Relaxed structures from a DFT study of these cases:
- an O vacancy with added 2 F near the interface of orthorhombic Hf0.5Zr0.5O2(100) on amorphous Al2O3
- an O vacancy near the interface of orthorhombic Hf0.5Zr0.5O2(100) on amorphous Al2O3

They can include metastable forms and reference structures, such as a clean host or a free molecule. Learned potentials proposed many of the starting structures, and made any amorphous part.

A periodic cell (Al54F2Hf25O180Zr25, charge -2), relaxed in r2SCAN:
286
Lattice="11.3069 0 0 0.0483 11.343 0 0 0 24.4208" pbc="T T T"
O 6.195 1.611 0.049
O 3.618 8.182 0.107
O 7.531 8.694 0.108
O 4.496 10.776 0.083
O 1.391 3.406 0.156
O 4.698 4.491 0.192
O 8.629 6.123 0.159
O 10.092 10.07 0.382
O 9.027 2.191 0.526
O 11.139 6.455 0.499
O 1.837 10.991 0.483
Zr 6.434 11.124 0.932
Zr 4.151 6.396 1.041
Zr 1.926 1.649 1.127
Zr 8.864 4.255 1.14
Zr 11.116 8.313 1.234
Hf 5.552 3.063 1.432
Hf 1.086 5.079 1.408
Hf 9.892 0.623 1.543
Hf 7.558 7.226 1.5
Hf 3.274 9.746 1.456
O 3.804 1.849 1.763
O 8.179 10.963 1.939
O 10.659 4.076 2.056
O 1.565 8.631 2.054
O 5.933 6.183 2.209
O 9.45 7.936 2.409
O 5.113 10.235 2.447
O 0.429 1.157 2.477
O 7.316 3.436 2.523
O 2.805 5.667 2.514
O 6.081 1.244 2.667
O 3.883 8.027 2.719
O 1.642 3.426 2.77
O 8.373 5.691 2.792
O 10.584 10.293 2.856
O 0.384 6.457 3.068
O 7.111 8.561 3.087
O 2.659 10.989 3.075
O 9.411 1.788 3.2
O 4.883 3.962 3.184
Zr 4.366 0.683 3.708
Zr 8.813 9.687 3.709
Zr 11.157 2.932 3.775
Zr 2.131 7.471 3.786
Zr 6.59 5.168 3.865
Hf 7.577 1.881 4.054
Hf 3.086 4.128 4.105
Hf 9.893 6.409 4.067
Hf 5.348 8.699 4.079
Hf 0.821 10.939 4.085
O 3.188 2.068 4.589
O 10.016 4.383 4.633
O 0.972 8.905 4.63
O 7.735 11.162 4.583
O 5.457 6.661 4.676
O 0.16 1.323 5.1
O 2.427 5.871 5.116
O 9.236 8.139 5.082
O 4.704 10.438 5.071
O 6.96 3.573 5.154
O 5.819 1.355 5.339
O 1.329 3.602 5.394
O 8.106 5.883 5.375
O 3.578 8.176 5.365
O 10.395 10.414 5.418
O 8.857 2.072 5.796
O 4.386 4.354 5.802
O 11.15 6.613 5.789
O 6.655 8.898 5.775
O 2.115 11.139 5.784
Zr 1.967 1.839 6.4
Zr 8.761 4.139 6.412
Zr 4.251 6.427 6.41
Zr 11.036 8.681 6.412
Zr 6.527 10.96 6.382
Hf 9.986 0.664 6.705
Hf 5.525 2.934 6.73
Hf 0.99 5.205 6.731
Hf 7.796 7.482 6.719
Hf 3.273 9.76 6.73
O 3.809 1.796 7.248
O 6.104 6.335 7.245
O 10.599 4.049 7.266
O 1.56 8.632 7.28
O 8.342 10.865 7.264
O 0.458 1.175 7.689
O 7.281 3.481 7.731
O 2.765 5.714 7.696
O 5.059 10.28 7.697
O 9.56 8.003 7.759
O 6.18 1.224 8.006
O 1.631 3.455 8.035
O 8.482 5.734 7.985
O 3.93 8.018 7.988
O 10.666 10.268 8.02
O 9.405 1.831 8.45
O 2.674 10.906 8.432
O 4.925 4.044 8.462
O 0.402 6.343 8.451
O 7.203 8.57 8.45
Zr 4.418 0.665 9.02
Zr 11.119 2.94 9.033
Zr 6.661 5.216 9.024
Zr 2.172 7.444 9.045
Zr 8.873 9.789 9.104
Hf 0.83 10.915 9.282
Hf 7.636 1.878 9.438
Hf 3.134 4.076 9.355
Hf 9.905 6.472 9.369
Hf 5.426 8.597 9.401
O 3.194 2.043 9.905
O 5.41 6.576 9.85
O 0.988 8.889 9.923
O 7.686 11.2 9.908
O 10.111 4.44 10.002
O 0.204 1.3 10.236
O 2.501 5.793 10.225
O 7.064 3.643 10.315
O 4.695 10.359 10.267
O 9.308 8.191 10.43
O 8.097 5.952 10.545
O 10.351 10.496 10.643
O 5.715 1.454 10.729
O 1.313 3.569 10.69
O 3.562 8.098 10.662
O 6.705 8.939 11.079
O 2.049 11.08 11.114
O 8.891 2.034 11.163
O 4.361 4.288 11.213
O 11.125 6.671 11.18
Zr 1.844 1.706 11.528
Zr 8.612 4.223 11.67
Zr 4.132 6.294 11.719
Zr 11.146 8.801 11.695
Zr 6.418 10.971 11.736
Hf 0.72 5.071 11.895
Hf 3.422 9.827 11.855
Hf 7.876 7.479 11.983
Hf 9.951 0.59 12.221
Hf 5.311 2.805 12.278
O 6.038 6.604 12.388
O 10.422 4.084 12.659
O 2.255 5.962 12.68
O 3.391 2.015 12.785
O 1.64 8.5 12.84
O 8.485 10.662 12.765
O 0.343 1.617 12.928
F 4.739 8.606 12.867
O 7.077 3.614 12.969
O 8.515 5.792 13.118
O 9.696 8.144 13.142
O 11.258 10.351 13.119
O 6.416 1.238 13.309
O 9.354 1.925 13.882
Al 10.904 2.93 13.939
O 1.309 3.842 13.877
O 7.366 8.26 13.852
O 3.08 10.375 13.9
F 5.755 10.354 13.896
O 4.019 6.732 13.983
Al 5.709 7.488 14.022
O 4.405 3.836 14.114
Al 2.122 6.997 14.148
Al 8.653 9.506 14.132
Al 2.871 2.963 14.212
Al 1.377 9.845 14.175
Al 7.744 2.575 14.259
O 0.281 6.321 14.509
Al 7.83 5.584 14.725
Al 10.162 7.332 14.72
Al 6.408 0.316 14.897
O 6.155 5.949 14.943
Al 4.448 5.313 15.083
Al 4.308 9.963 15.141
O 1.702 8.35 15.31
O 7.864 10.591 15.346
O 8.155 3.992 15.371
O 10.059 9.015 15.432
Al 0.885 4.867 15.462
O 2.569 5.567 15.498
O 5.291 8.464 15.51
O 6.958 1.806 15.616
O 2.35 2.129 15.575
O 10.79 3.745 15.607
O 0.875 10.916 15.638
O 8.962 6.536 15.762
O 5.041 0.03 15.973
Al 1.688 0.898 16.509
O 3.27 9.912 16.607
Al 11.055 9.942 16.571
Al 9.357 3.906 16.664
O 4.465 4.943 16.886
Al 6.156 8.126 17.022
Al 2.239 8.603 16.98
Al 8.252 10.291 17.019
Al 7.304 1.966 17.279
O 1.057 5.122 17.315
O 7.895 8.606 17.344
O 9.059 2.288 17.355
Al 2.859 5.564 17.414
O 6.665 6.463 17.514
O 9.871 10.873 17.483
Al 4.345 11.007 17.565
O 0.484 1.385 17.741
Al 8.57 6.839 17.656
O 7.336 0.265 17.84
O 3.058 7.299 17.771
O 0.728 9.128 17.814
O 2.798 0.649 17.884
Al 5.91 4.86 17.883
O 6.419 3.194 18.048
O 8.983 5.03 17.992
O 5.38 9.393 17.953
Al 10.138 1.179 18.207
O 10.312 7.119 18.304
Al 0.18 5.813 18.652
O 5.058 0.25 19.073
Al 1.636 1.076 19.181
O 3.084 5.295 19.272
Al 0.037 8.312 19.307
Al 6.899 0.059 19.527
O 1.197 6.967 19.526
Al 4.984 9.202 19.622
O 5.815 4.953 19.663
O 7.982 6.789 19.748
Al 3.048 7.188 19.714
O 10.181 2.047 19.796
O 1.642 2.819 19.767
O 10.812 4.704 19.839
O 3.199 9.189 19.805
O 4.959 7.466 19.882
Al 9.012 5.119 19.974
O 0.52 11.168 19.967
O 8.731 0.12 20.127
O 9.828 8.888 20.148
Al 3.028 3.856 20.235
O 4.42 2.807 20.291
O 8.108 3.666 20.312
Al 6.295 6.457 20.321
O 6.787 1.601 20.399
Al 0.048 3.163 20.429
Al 6.253 3.358 20.354
O 6.402 9.968 20.392
O 2.743 0.533 20.531
Al 4.424 1.067 20.476
Al 8.578 1.937 20.657
Al 2.05 10.22 20.736
Al 10.247 10.572 20.673
O 0.818 8.933 20.977
Al 8.902 7.681 21.148
O 9.298 5.976 21.593
O 3.039 7.155 21.805
O 2.5 4.28 21.93
O 4.992 0.292 21.989
O 0.19 2.733 22.134
O 6.412 6.269 22.063
O 7.757 8.704 22.053
Al 6.311 10.293 22.13
O 6.169 3.543 22.209
O 8.706 2.068 22.426
O 0.466 6.339 22.436
Al 0.281 8.099 22.413
O 2.789 10.075 22.405
O 10.309 10.562 22.422
Al 2.126 5.889 22.634
O 5.297 8.886 22.573
Al 3.593 8.533 22.796
Al 1.771 2.971 22.908
O 9.879 7.982 22.905
Al 3.617 0.125 23.114
Al 6.6 7.779 23.109
Al 7.2 2.52 23.294
Al 10.059 5.996 23.294
O 2.728 1.603 23.371
Al 10.163 2.463 23.441
Al 6.038 4.991 23.361
Al 8.858 9.578 23.41
O 7.44 10.874 23.385
O 10.041 4.224 23.77
O 0.829 8.928 23.831
Al 0.258 10.669 23.819
O 11.15 1.086 24.226
O 5.926 6.686 24.321
O 7.123 3.964 24.399
O 2.423 5.835 24.363

A periodic cell (Al54F2Hf25O180Zr25, charge -1, net moment 1 μB), relaxed in r2SCAN:
286
Lattice="11.3069 0 0 0.0483 11.343 0 0 0 24.4208" pbc="T T T"
O 6.197 1.605 0.061
O 3.617 8.184 0.108
O 7.519 8.703 0.114
O 4.493 10.774 0.087
O 1.394 3.408 0.164
O 4.696 4.488 0.199
O 8.624 6.127 0.162
O 10.083 10.08 0.379
O 9.017 2.19 0.522
O 11.135 6.459 0.505
O 1.83 10.991 0.496
Zr 6.43 11.113 0.93
Zr 4.145 6.393 1.04
Zr 1.919 1.649 1.133
Zr 8.86 4.258 1.141
Zr 11.105 8.322 1.228
Hf 5.547 3.056 1.438
Hf 1.08 5.078 1.41
Hf 9.883 0.626 1.544
Hf 7.549 7.227 1.5
Hf 3.264 9.742 1.457
O 3.797 1.841 1.778
O 8.172 10.96 1.949
O 10.652 4.071 2.063
O 1.555 8.622 2.055
O 5.924 6.184 2.217
O 9.443 7.936 2.411
O 0.419 1.156 2.486
O 7.309 3.433 2.537
O 2.798 5.662 2.518
O 5.101 10.232 2.458
O 6.073 1.238 2.68
O 3.872 8.022 2.725
O 1.634 3.421 2.776
O 8.365 5.689 2.794
O 10.579 10.289 2.855
O 0.376 6.443 3.082
O 7.1 8.557 3.099
O 2.649 10.978 3.091
O 9.399 1.781 3.21
O 4.876 3.957 3.195
Zr 4.356 0.676 3.71
Zr 8.804 9.687 3.706
Zr 11.146 2.928 3.776
Zr 2.119 7.464 3.784
Zr 6.583 5.161 3.863
Hf 7.563 1.875 4.062
Hf 3.076 4.122 4.105
Hf 9.882 6.405 4.064
Hf 5.334 8.693 4.081
Hf 0.81 10.935 4.088
O 3.175 2.058 4.602
O 10 4.376 4.643
O 0.955 8.9 4.633
O 7.718 11.153 4.6
O 5.446 6.652 4.687
O 0.148 1.317 5.115
O 2.416 5.864 5.122
O 9.22 8.133 5.085
O 4.691 10.432 5.094
O 6.944 3.569 5.174
O 5.806 1.348 5.356
O 1.314 3.595 5.396
O 8.091 5.878 5.378
O 3.563 8.169 5.372
O 10.373 10.41 5.419
O 8.841 2.066 5.811
O 4.363 4.34 5.82
O 11.133 6.608 5.796
O 6.631 8.892 5.793
O 2.095 11.128 5.807
Zr 1.958 1.833 6.398
Zr 8.746 4.134 6.411
Zr 4.237 6.417 6.409
Zr 11.021 8.674 6.401
Zr 6.507 10.95 6.386
Hf 9.975 0.659 6.705
Hf 5.509 2.926 6.741
Hf 0.974 5.196 6.722
Hf 7.776 7.472 6.716
Hf 3.262 9.747 6.736
O 3.796 1.78 7.265
O 10.585 4.041 7.272
O 6.088 6.321 7.257
O 1.547 8.62 7.28
O 8.323 10.862 7.28
O 0.448 1.166 7.712
O 2.747 5.704 7.707
O 5.048 10.262 7.747
O 7.272 3.466 7.765
O 9.538 8 7.76
O 6.154 1.212 8.03
O 1.616 3.446 8.035
O 8.462 5.726 7.987
O 3.916 8.005 7.997
O 10.654 10.257 8.015
O 9.393 1.819 8.463
O 4.912 4.045 8.475
O 0.385 6.338 8.45
O 7.182 8.564 8.463
O 2.672 10.885 8.46
Zr 4.394 0.65 9.037
Zr 11.102 2.934 9.033
Zr 6.64 5.217 9.031
Zr 2.143 7.436 9.031
Zr 8.86 9.776 9.084
Hf 3.109 4.087 9.342
Hf 0.809 10.929 9.277
Hf 7.614 1.901 9.432
Hf 9.887 6.462 9.357
Hf 5.401 8.614 9.409
O 3.193 2.052 9.904
O 5.399 6.588 9.864
O 0.987 8.906 9.921
O 7.696 11.215 9.931
O 10.084 4.43 9.992
O 2.47 5.789 10.242
O 0.174 1.301 10.279
O 6.999 3.637 10.368
O 9.297 8.185 10.419
O 4.71 10.367 10.376
O 8.086 5.94 10.544
O 3.53 8.085 10.646
O 10.336 10.493 10.62
O 5.712 1.417 10.742
O 1.304 3.572 10.688
O 6.726 8.949 11.079
O 2.052 11.109 11.103
O 8.867 2.046 11.165
O 4.337 4.302 11.225
O 11.111 6.674 11.172
Zr 1.86 1.732 11.529
Zr 8.627 4.225 11.672
Zr 4.137 6.298 11.718
Zr 11.102 8.816 11.668
Zr 6.523 10.964 11.719
Hf 0.747 5.099 11.889
Hf 3.278 9.739 11.864
Hf 7.885 7.468 11.98
Hf 9.99 0.621 12.194
Hf 5.367 2.845 12.243
O 6.04 6.61 12.388
O 10.449 4.092 12.648
O 2.24 6.067 12.682
O 1.648 8.642 12.71
O 8.497 10.666 12.722
O 3.443 2.001 12.762
F 4.724 8.621 12.822
O 0.379 1.619 12.938
O 7.101 3.628 12.993
O 8.529 5.792 13.114
O 9.709 8.134 13.142
O 11.215 10.369 13.119
O 6.451 1.235 13.279
O 1.35 3.855 13.847
O 7.372 8.284 13.825
F 5.728 10.381 13.834
O 9.382 1.925 13.858
Al 10.932 2.936 13.93
O 3.086 10.381 13.872
O 4.049 6.719 14.002
Al 5.732 7.489 14.02
O 4.439 3.829 14.103
Al 8.68 9.513 14.11
Al 2.908 2.949 14.193
Al 1.362 9.875 14.156
Al 7.779 2.572 14.261
Al 2.179 6.905 14.252
O 0.307 6.311 14.554
Al 7.864 5.57 14.731
Al 10.186 7.331 14.731
Al 6.413 0.32 14.873
O 6.191 5.951 14.94
Al 4.503 5.291 15.093
Al 4.308 9.964 15.131
O 1.747 8.357 15.246
O 7.869 10.59 15.313
O 8.2 3.981 15.374
O 10.082 9.021 15.415
Al 0.903 4.833 15.484
O 2.593 5.538 15.504
O 5.309 8.479 15.49
O 6.972 1.802 15.599
O 2.34 2.137 15.554
O 10.819 3.714 15.607
O 0.884 10.92 15.625
O 8.976 6.543 15.758
O 5.045 0.03 15.946
Al 1.679 0.914 16.506
O 3.272 9.918 16.589
Al 11.056 9.957 16.566
Al 9.386 3.879 16.682
O 4.486 4.941 16.889
Al 6.163 8.127 17.016
Al 2.246 8.605 16.954
Al 8.249 10.292 16.996
Al 7.314 1.962 17.267
O 1.079 5.11 17.322
O 7.9 8.607 17.323
O 9.069 2.268 17.372
Al 2.883 5.558 17.433
O 6.677 6.463 17.51
O 9.865 10.867 17.469
Al 4.35 11.015 17.552
O 0.472 1.374 17.742
Al 8.58 6.838 17.654
O 3.065 7.3 17.745
O 7.32 0.256 17.811
O 0.736 9.122 17.785
O 2.803 0.662 17.868
Al 5.932 4.858 17.89
O 5.379 9.395 17.938
O 6.434 3.195 18.025
O 9.009 5.027 17.988
Al 10.13 1.15 18.256
O 10.323 7.125 18.293
Al 0.19 5.819 18.649
O 5.06 0.25 19.067
Al 1.639 1.085 19.174
O 3.103 5.304 19.277
Al 0.043 8.318 19.296
Al 6.907 0.067 19.508
O 1.211 6.979 19.512
Al 4.997 9.211 19.614
O 5.827 4.947 19.667
O 7.991 6.788 19.744
Al 3.059 7.202 19.715
O 10.205 2.077 19.812
O 1.657 2.829 19.762
O 3.208 9.193 19.8
O 10.827 4.724 19.85
O 4.972 7.472 19.872
O 0.522 11.168 19.949
Al 9.025 5.124 19.981
O 8.775 0.145 20.053
O 9.831 8.888 20.143
Al 3.044 3.862 20.239
O 4.433 2.808 20.297
O 8.114 3.676 20.314
Al 6.301 6.457 20.323
O 6.808 1.599 20.392
Al 0.071 3.186 20.439
Al 6.263 3.358 20.376
O 6.422 9.977 20.382
O 2.744 0.536 20.521
Al 4.425 1.066 20.471
Al 8.596 1.955 20.652
Al 2.056 10.224 20.731
Al 10.258 10.57 20.666
O 0.82 8.94 20.972
Al 8.905 7.684 21.149
O 9.299 5.981 21.6
O 3.041 7.162 21.802
O 2.511 4.287 21.933
O 4.994 0.292 21.983
O 0.206 2.747 22.144
O 6.408 6.267 22.066
O 7.755 8.704 22.055
Al 6.314 10.295 22.122
O 6.183 3.533 22.223
O 8.718 2.067 22.423
O 0.467 6.347 22.438
Al 0.281 8.106 22.411
O 2.789 10.082 22.403
O 10.303 10.572 22.415
Al 2.127 5.896 22.633
O 5.296 8.89 22.567
Al 3.593 8.539 22.796
Al 1.786 2.979 22.917
O 9.879 7.99 22.909
Al 3.624 0.128 23.114
Al 6.595 7.779 23.109
Al 7.219 2.511 23.314
Al 10.06 6.002 23.298
O 2.734 1.603 23.38
Al 10.171 2.469 23.439
Al 6.039 4.986 23.367
Al 8.853 9.582 23.408
O 7.439 10.879 23.38
O 10.041 4.229 23.778
O 0.825 8.938 23.829
Al 0.253 10.678 23.817
O 11.15 1.093 24.232
O 5.924 6.685 24.326
O 7.118 3.961 24.415
O 2.419 5.836 24.364

A periodic cell (Al54F2Hf25O180Zr25), relaxed in r2SCAN:
286
Lattice="11.3069 0 0 0.0483 11.343 0 0 0 24.4208" pbc="T T T"
O 7.104 3.944 0.015
O 6.175 1.589 0.066
O 3.607 8.166 0.113
O 7.523 8.686 0.125
O 4.474 10.765 0.085
O 1.381 3.389 0.157
O 4.688 4.477 0.215
O 8.608 6.109 0.157
O 10.079 10.066 0.395
O 8.999 2.17 0.526
O 11.121 6.437 0.51
O 1.809 10.971 0.513
Zr 6.421 11.095 0.926
Zr 1.907 1.632 1.128
Zr 8.855 4.239 1.144
Zr 4.139 6.377 1.062
Zr 11.101 8.303 1.235
Hf 5.536 3.037 1.449
Hf 1.069 5.053 1.421
Hf 7.546 7.204 1.51
Hf 3.252 9.727 1.457
Hf 9.873 0.609 1.553
O 3.784 1.816 1.786
O 8.162 10.942 1.962
O 10.645 4.038 2.07
O 1.55 8.592 2.062
O 5.928 6.151 2.223
O 9.441 7.912 2.421
O 0.417 1.129 2.495
O 7.305 3.406 2.548
O 2.793 5.631 2.531
O 5.092 10.208 2.462
O 6.065 1.214 2.685
O 3.87 7.993 2.725
O 1.629 3.391 2.776
O 8.367 5.663 2.794
O 10.575 10.264 2.864
O 0.373 6.41 3.088
O 7.095 8.532 3.107
O 2.646 10.937 3.112
O 9.396 1.754 3.222
O 4.872 3.928 3.209
Zr 4.352 0.644 3.714
Zr 8.801 9.659 3.707
Zr 11.146 2.892 3.779
Zr 2.118 7.431 3.786
Zr 6.585 5.129 3.868
Hf 7.556 1.845 4.064
Hf 3.07 4.086 4.109
Hf 9.88 6.374 4.068
Hf 5.327 8.663 4.084
Hf 0.806 10.899 4.095
O 3.17 2.02 4.615
O 0.947 8.862 4.641
O 7.714 11.121 4.616
O 10.004 4.343 4.652
O 5.436 6.621 4.684
O 0.148 1.282 5.13
O 2.412 5.829 5.128
O 9.217 8.101 5.093
O 4.689 10.399 5.118
O 6.943 3.533 5.181
O 5.8 1.312 5.357
O 1.312 3.557 5.402
O 8.095 5.841 5.374
O 3.554 8.137 5.374
O 10.367 10.376 5.428
O 8.842 2.026 5.821
O 4.352 4.298 5.827
O 11.128 6.569 5.807
O 6.625 8.857 5.8
O 2.086 11.084 5.833
Zr 1.951 1.794 6.407
Zr 8.759 4.095 6.406
Zr 4.234 6.377 6.406
Zr 11.015 8.637 6.397
Zr 6.516 10.915 6.385
Hf 9.987 0.626 6.716
Hf 5.5 2.886 6.735
Hf 0.973 5.153 6.722
Hf 7.776 7.434 6.709
Hf 3.264 9.706 6.739
O 6.096 6.264 7.231
O 3.79 1.725 7.288
O 10.594 3.987 7.288
O 1.544 8.584 7.29
O 8.332 10.819 7.295
O 0.461 1.115 7.739
O 2.743 5.665 7.709
O 7.271 3.424 7.758
O 9.536 7.962 7.774
O 5.056 10.213 7.794
O 6.159 1.163 8.015
O 1.62 3.395 8.05
O 8.473 5.686 7.981
O 3.914 7.966 7.989
O 10.669 10.207 8.023
O 9.409 1.78 8.467
O 4.907 3.993 8.476
O 0.385 6.294 8.455
O 7.178 8.522 8.452
O 2.687 10.811 8.506
Zr 4.395 0.601 9.042
Zr 11.11 2.881 9.05
Zr 6.648 5.185 9.005
Zr 2.13 7.398 9.008
Zr 8.874 9.715 9.07
Hf 0.821 10.829 9.303
Hf 7.61 1.902 9.39
Hf 3.109 4.018 9.358
Hf 9.899 6.402 9.367
Hf 5.392 8.622 9.39
O 5.387 6.57 9.797
O 3.186 1.973 9.938
O 0.945 8.825 9.935
O 7.732 11.203 9.93
O 10.052 4.376 9.975
O 2.456 5.744 10.235
O 0.183 1.202 10.312
O 7.031 3.625 10.338
O 9.323 8.13 10.442
O 8.077 5.92 10.54
O 4.749 10.368 10.491
O 3.531 8.093 10.632
O 10.294 10.446 10.62
O 5.766 1.391 10.681
O 1.3 3.504 10.72
O 6.783 8.92 11.016
O 8.876 2.036 11.145
O 4.364 4.214 11.197
O 11.127 6.62 11.213
O 2.103 10.931 11.224
Zr 1.859 1.597 11.538
Zr 4.176 6.282 11.582
Zr 6.576 10.932 11.619
Zr 8.623 4.188 11.663
Zr 11.062 8.77 11.689
Hf 0.837 5.073 11.924
Hf 7.923 7.44 11.976
Hf 3.301 9.526 12.094
Hf 9.997 0.646 12.162
Hf 5.322 2.744 12.24
O 6.005 6.71 12.325
O 10.454 4.131 12.631
O 2.466 5.881 12.727
O 8.423 10.731 12.702
O 3.381 1.986 12.791
O 1.55 8.487 12.808
O 0.367 1.665 12.939
O 7.102 3.374 12.967
F 5.205 9.852 12.977
O 11.176 10.443 13.034
O 8.386 5.745 13.099
O 5.981 0.889 13.197
O 9.704 8.208 13.236
O 3.96 7.699 13.267
O 1.35 3.899 13.821
O 7.315 8.281 13.791
O 9.396 1.996 13.92
Al 10.944 3.006 13.937
Al 5.665 7.598 13.932
Al 2.214 7.119 13.998
O 2.882 10.297 13.995
O 4.504 3.755 14.097
Al 8.5 9.589 14.123
Al 2.893 3.002 14.169
Al 1.109 10.094 14.251
Al 7.882 2.738 14.4
O 0.485 6.42 14.483
Al 7.854 5.815 14.774
O 6.032 6.016 14.82
Al 6.155 0.387 14.882
Al 10.439 7.664 14.874
Al 4.593 5.059 15.243
O 7.487 10.601 15.238
F 2.796 8.092 15.348
O 0.479 8.796 15.305
Al 3.901 9.64 15.345
O 8.136 4.18 15.417
Al 1.031 4.949 15.403
O 2.854 5.596 15.384
O 6.85 1.873 15.513
O 5.299 8.493 15.46
O 2.346 2.413 15.646
O 10.842 3.89 15.576
O 9.559 9.41 15.585
O 9.092 6.716 15.741
O 0.805 11.244 15.655
O 4.818 11.241 15.787
Al 1.658 1.152 16.541
Al 11.127 9.976 16.535
Al 9.41 4.014 16.654
O 3.056 9.963 16.844
Al 8.376 10.267 16.797
O 4.553 4.844 16.996
Al 6.178 8.182 16.989
Al 7.343 1.961 17.199
O 9.093 2.343 17.201
O 1.194 5.241 17.235
Al 2.977 5.604 17.431
O 6.706 6.477 17.404
O 7.86 8.663 17.41
O 9.928 10.953 17.497
Al 4.289 11.117 17.511
O 7.397 0.265 17.73
Al 8.596 6.93 17.667
O 0.505 1.557 17.82
O 2.83 0.855 17.855
Al 6.051 4.865 17.921
O 3.201 7.282 17.91
Al 2.404 8.819 17.912
O 5.296 9.391 17.889
O 6.521 3.202 18.005
O 8.972 5.094 17.985
O 0.694 9.247 17.999
Al 10.146 1.251 18.136
O 10.347 7.139 18.315
Al 0.251 5.843 18.609
O 5.096 0.283 18.979
Al 1.67 1.13 19.212
O 3.1 5.242 19.321
Al 6.947 0.049 19.434
Al 11.303 8.317 19.375
O 1.246 7.004 19.509
Al 4.976 9.224 19.567
O 3.103 9.262 19.606
O 5.866 4.986 19.673
O 7.972 6.827 19.743
O 10.121 2.066 19.757
O 10.844 4.711 19.764
Al 3.101 7.011 19.839
O 1.645 2.823 19.854
Al 9.031 5.137 19.956
O 4.944 7.513 19.974
O 0.547 11.247 20.059
O 8.691 0.112 20.174
O 9.817 8.906 20.194
O 6.764 1.605 20.342
O 4.456 2.821 20.306
O 8.118 3.689 20.328
Al 3.039 3.819 20.299
O 6.379 9.983 20.336
Al 4.524 1.074 20.441
Al 11.319 3.159 20.414
Al 6.271 3.382 20.399
Al 6.308 6.493 20.367
O 2.83 0.521 20.488
Al 8.548 1.934 20.656
Al 10.234 10.613 20.683
Al 2.019 10.273 20.752
O 0.833 8.937 20.994
Al 8.89 7.696 21.166
O 9.323 5.989 21.569
O 3.047 7.127 21.804
O 5.039 0.287 21.973
O 2.505 4.273 21.976
O 0.153 2.735 22.127
O 6.436 6.268 22.096
O 7.736 8.728 22.054
Al 6.355 10.27 22.092
O 6.179 3.539 22.237
O 8.685 2.056 22.426
O 0.462 6.353 22.442
Al 0.259 8.113 22.427
O 2.836 10.057 22.359
O 10.307 10.559 22.436
O 5.305 8.888 22.578
Al 2.108 5.875 22.671
Al 3.61 8.52 22.812
Al 1.743 2.943 22.906
O 9.856 7.98 22.924
Al 3.657 0.124 23.081
Al 6.597 7.784 23.14
Al 7.2 2.499 23.329
Al 10.048 5.989 23.3
O 2.702 1.565 23.355
Al 10.142 2.452 23.439
Al 6.039 4.983 23.394
Al 8.853 9.586 23.425
O 7.438 10.868 23.397
O 10.023 4.215 23.776
O 0.826 8.931 23.839
Al 0.245 10.671 23.837
O 11.139 1.088 24.24
O 5.908 6.683 24.342
O 2.406 5.832 24.391
